{"formula": "TiPt4Pd3Si8", "sg": "Pm, no. 6", "case": "neutral vacancy on the Si sublattice (site 7 of 8), 32-atom cell, from the pure elements", "xc": "PET-OMat-S (machine-learned potential)", "formation energy [eV]": 1.13}
{"formula": "CaPt2ZnSi", "sg": "P4/nmm, no. 129", "case": "neutral vacancy on the Si sublattice, 30-atom cell, from the pure elements", "xc": "hybrid DFT (HSE06)", "remark": "doubtful: it includes the strain energy of another functional's geometry", "formation energy [eV]": 1.88}
{"formula": "BaAu2O2", "sg": "I41/amd", "case": "neutral O vacancy, 30-atom cell, from the pure elements", "xc": "SevenNet-l3i5 (machine-learned potential)", "formation energy [eV]": 2.06}
{"formula": "Sc3In2AlN6", "sg": "Pmm2, no. 25", "case": "neutral Al on the In site (site 2 of 2), 48-atom cell, from the pure elements", "xc": "DFT (r2SCAN)", "formation energy [eV]": -2.23}
{"formula": "TiMnRh2", "sg": "P4/mmm, no. 123", "case": "neutral vacancy on the Ti sublattice, 32-atom cell, from the pure elements", "xc": "MACE-MPA-0 (machine-learned potential)", "formation energy [eV]": 2.63}
{"formula": "Mg2La3Ga9", "sg": "C2/m, no. 12", "case": "neutral Mg on the Ga site (3-fold site), 28-atom cell, from the pure elements", "xc": "TM", "remark": "doubtful: it includes the strain energy of another functional's geometry", "formation energy [eV]": 0.64}
{"formula": "Ir3Al4", "sg": "R-3m, no. 166", "case": "neutral vacancy on the Al sublattice (13-fold site), 28-atom cell, Al-rich", "xc": "PET-OMat-S (machine-learned potential)", "formation energy [eV]": 3.32}
{"formula": "ScMoB2", "sg": "Amm2", "case": "neutral Mo vacancy, 28-atom cell, from the pure elements", "xc": "hybrid DFT (HSE06)", "remark": "doubtful: it includes the strain energy of another functional's geometry", "formation energy [eV]": 4.44}